First-principles data

We ran r2SCAN molecular dynamics on the recoil ejection of Cl from the surface of ZrO2(-111) (monoclinic), bare then modified, O ⟶ 2 Cl at 0.8 nm⁻² (Cl atom 0.16 Å below the topmost atom, with 2 Cl-Zr bonds to the surface, 6.208 eV recoil along the outward surface normal, 1.33 nm² cell, 0 K, single trajectory) and found that its height of the Cl atom above its initial position at 9.18 fs is 0.52 angstrom, its height of the Cl atom above its initial position at 19.38 fs is 1.06 angstrom, its height of the Cl atom above its initial position at 28.8 fs is 1.50 angstrom, its height of the Cl atom above its initial position at 41.38 fs is 2.04 angstrom, its height of the Cl atom above its initial position at 55.44 fs is 2.57 angstrom and its height of the Cl atom above its initial position at 68.3 fs is 3.01 angstrom.